Computed values

Within DFT (r2SCAN), TaNiIrZn (I-4m2) (remark: metallic, and in good metals electrons carry most of the heat) is found to have a bulk over shear modulus of 3.00, a longitudinal sound speed of 4.82 km/s, a transverse sound speed of 2.32 km/s, a mean sound speed of 2.60 km/s, a Debye temperature of 323 K and a minimum lattice thermal conductivity of 0.91 W/(m K).

Hf4GaSi3 (Pmm2) was studied in DFT (r2SCAN) (remark: metallic, and in good metals electrons carry most of the heat), where its bulk over shear modulus equals 1.64, its longitudinal sound speed equals 5.16 km/s, its transverse sound speed equals 2.99 km/s, its mean sound speed equals 3.32 km/s, its Debye temperature equals 382 K and its minimum lattice thermal conductivity equals 0.93 W/(m K).

Within DFT (r2SCAN), Ti2NbAu (P4/mmm) (remark: metallic, and in good metals electrons carry most of the heat) is found to have a bulk over shear modulus of 3.24, a longitudinal sound speed of 4.73 km/s, a transverse sound speed of 2.21 km/s, a mean sound speed of 2.49 km/s, a Debye temperature of 288 K and a minimum lattice thermal conductivity of 0.77 W/(m K).

Within r2SCAN+U, orthorhombic PrFeO₃ is found to have a bulk over shear modulus of 2.13, a longitudinal sound speed of 6.60 km/s, a transverse sound speed of 3.55 km/s, a mean sound speed of 3.96 km/s, a Debye temperature of 514 K and a minimum lattice thermal conductivity of 1.4 W/(m K).

Within DFT (r2SCAN), BaPdZn₃ (Cmcm) (remark: metallic, and in good metals electrons carry most of the heat) is found to have a bulk over shear modulus of 2.15, a longitudinal sound speed of 3.49 km/s, a transverse sound speed of 1.87 km/s, a mean sound speed of 2.09 km/s, a Debye temperature of 225 K and a minimum lattice thermal conductivity of 0.53 W/(m K).

Within DFT (r2SCAN), Hf₄C₃P (R-3m) (remark: metallic, and in good metals electrons carry most of the heat) is found to have a bulk over shear modulus of 1.32, a longitudinal sound speed of 6.04 km/s, a transverse sound speed of 3.71 km/s, a mean sound speed of 4.09 km/s, a Debye temperature of 509 K and a minimum lattice thermal conductivity of 1.3 W/(m K).

LiSbS₂ (C2/c) was studied in DFT (r2SCAN), where its bulk over shear modulus equals 1.81, its longitudinal sound speed equals 3.80 km/s, its transverse sound speed equals 2.14 km/s, its mean sound speed equals 2.38 km/s, its Debye temperature equals 255 K and its minimum lattice thermal conductivity equals 0.58 W/(m K).

Within DFT (r2SCAN), LaTiSbO₆ (P-31c) is found to have a bulk over shear modulus of 2.55, a longitudinal sound speed of 6.34 km/s, a transverse sound speed of 3.22 km/s, a mean sound speed of 3.61 km/s, a Debye temperature of 450 K and a minimum lattice thermal conductivity of 1.2 W/(m K).

Within DFT (r2SCAN), Nb₃As (P4₂/n) (remark: metallic, and in good metals electrons carry most of the heat) is found to have a bulk over shear modulus of 2.82, a longitudinal sound speed of 5.78 km/s, a transverse sound speed of 2.83 km/s, a mean sound speed of 3.18 km/s, a Debye temperature of 366 K and a minimum lattice thermal conductivity of 0.95 W/(m K).

Within DFT (r2SCAN), Y2FeIr2 (Immm) (remark: metallic, and in good metals electrons carry most of the heat) is found to have a bulk over shear modulus of 3.25, a longitudinal sound speed of 4.27 km/s, a transverse sound speed of 2.00 km/s, a mean sound speed of 2.25 km/s, a Debye temperature of 247 K and a minimum lattice thermal conductivity of 0.63 W/(m K).

YPt₄Zn₂Al (R-3m) was studied in DFT (r2SCAN) (remark: metallic, and in good metals electrons carry most of the heat), where its bulk over shear modulus equals 3.74, its longitudinal sound speed equals 3.78 km/s, its transverse sound speed equals 1.68 km/s, its mean sound speed equals 1.90 km/s, its Debye temperature equals 222 K and its minimum lattice thermal conductivity equals 0.61 W/(m K).

RhAsSe (P2₁3) was studied in DFT (r2SCAN), where its bulk over shear modulus equals 1.55, its longitudinal sound speed equals 5.76 km/s, its transverse sound speed equals 3.39 km/s, its mean sound speed equals 3.76 km/s, its Debye temperature equals 429 K and its minimum lattice thermal conductivity equals 1.0 W/(m K).

Within DFT (r2SCAN), DyZnIn (P63/mmc) (remark: metallic, and in good metals electrons carry most of the heat) is found to have a bulk over shear modulus of 1.42, a longitudinal sound speed of 4.07 km/s, a transverse sound speed of 2.45 km/s, a mean sound speed of 2.71 km/s, a Debye temperature of 287 K and a minimum lattice thermal conductivity of 0.63 W/(m K).

Within DFT (r2SCAN), Mn2GeSe4 (Pnma) is found to have a bulk over shear modulus of 2.08, a longitudinal sound speed of 4.07 km/s, a transverse sound speed of 2.20 km/s, a mean sound speed of 2.46 km/s, a Debye temperature of 255 K and a minimum lattice thermal conductivity of 0.58 W/(m K).

CaHf(SO₄)₃ (R3c) was studied in DFT (r2SCAN), where its bulk over shear modulus equals 3.55, its longitudinal sound speed equals 5.74 km/s, its transverse sound speed equals 2.60 km/s, its mean sound speed equals 2.93 km/s, its Debye temperature equals 346 K and its minimum lattice thermal conductivity equals 0.96 W/(m K).

Sc₂Ru₃Ir (P6₃/mmc) was studied in DFT (r2SCAN) (remark: metallic, and in good metals electrons carry most of the heat), where its bulk over shear modulus equals 3.18, its longitudinal sound speed equals 5.51 km/s, its transverse sound speed equals 2.59 km/s, its mean sound speed equals 2.92 km/s, its Debye temperature equals 344 K and its minimum lattice thermal conductivity equals 0.93 W/(m K).